Simulation summary

| compound | case | method | remark | tensile (+) or compressive (−) surface stress along the cell's 7.22 Å axis [N/m] | surface stress perpendicular to the 7.22 Å cell edge (tensile positive) [N/m] | absolute in-plane shear surface stress parallel to the 7.22 Å cell edge [N/m] |
|---|---|---|---|---|---|---|
| free-standing (111) slab of nonpolar orthorhombic (Pbcn) ZrO2 with 8 cation layers | hkl relative to a 5.0 Å × 5.6 Å × 5.2 Å cell, unpassivated | r2SCAN+rVV10 | not checked against measurements; the Pbcn crystal isn't quite a minimum; it may have no barrier to the lower form; only metastable | 2.10 | 1.60 | 0.28 |